Computed values

Calculations on AcAs4CsKLaLi4 (space group Cm) with HSE06 hybrid DFT (remark: doubtful: it includes the strain energy of another functional's geometry) yield a ΔH_mix relative to K2Li4LaAcAs4 (C2/m) and Cs2Li4LaAcAs4 (C2/m) of 8.544 meV/atom.